DFT results

Crystal & Space group & System & Functional & Remark & γ$_{surf}$ [J m⁻²] \\
\hline
CoFe$_3$NiPt(010) slab & Amm2, No. 38 & 7.4 Å slab & r²SCAN & doubtful: it includes the strain energy of another functional's geometry & 2.40 \\
B2 HfRu(110) slab & Pm$\bar{3}$m, No. 221 & 9.2 Å slab & GGA-PBE & - & 2.29 \\
Hf3ZrN4 & Imm2 & (100) surface, 6.3 Å film & r²SCAN & doubtful: it includes the strain energy of another functional's geometry & 2.55 \\
AlAu(010) slab & P2$_1$/m, No. 11 & 3.5 Å slab & GGA-PBEsol & doubtful: it includes the strain energy of another functional's geometry & 1.03 \\
Cu$_5$Ni(001) slab & P2/m, No. 10 & 6.2 Å slab & GGA-PBE & - & 1.33 \\
AuTeI & P21/c & (001) surface, 10.7 Å film & PET-OMat-S (machine-learned potential) & - & 0.08 \\
Pt2AgZn & P4/mmm & (110) surface, 4.0 Å film & GGA-PBEsol & doubtful: it includes the strain energy of another functional's geometry & 1.82 \\
AlAs$_3$Ga$_2$(100) slab & Imm2, No. 44 & 4.0 Å slab & r²SCAN & - & 0.61 \\